Calculated properties

[PW91] MnCoNi2 (Pmmm): density of states N(E) averaged over approximately EF ± 0.2 eV = 0.806 states/eV per atom, average Fermi velocity = 2.997 10⁵ m/s, spin polarization P close to the Fermi level = -34.78 %, maximum local spin moment = 3.301 Bohr magnetons